We ran r2SCAN+rVV10 on Ge2 La6 Si1 Te3 (C2/m) and found that its N(EF) including spin-orbit coupling is 0.10 per eV per atom.

When Bi1 Ca2 F2 (I4/mmm) is calculated with r2SCAN meta-GGA, the N(EF) including spin-orbit coupling is 0.12 per eV per atom.

When Co5Ir2 (C2/m) is calculated with r2SCAN meta-GGA, the N(EF) including spin-orbit coupling is 0.77 per eV per atom and the SOC-corrected cohesive energy is 5.10 eV atom⁻¹.

We ran r2SCAN meta-GGA on B1 C1 Fe1 Hf1 (P4/nmm) and found that its N(EF) including spin-orbit coupling is 0.23 per eV per atom and its SOC-corrected cohesive energy is 6.68 eV atom⁻¹.

We ran r2SCAN meta-GGA on Pt2 Tm1 (Fd-3m) and found that its N(EF) including spin-orbit coupling is 0.53 per eV per atom.

We ran r2SCAN meta-GGA on Ag3 Au8 Pd1 (P-1) and found that its N(EF) including spin-orbit coupling is 0.27 per eV per atom.

We ran r2SCAN meta-GGA on Sr2NiAu (Amm2) and found that its N(EF) including spin-orbit coupling is 0.47 per eV per atom.

When In1 Ni1 Pt6 (P4/mmm) is calculated with r2SCAN meta-GGA, the N(EF) including spin-orbit coupling is 0.98 per eV per atom.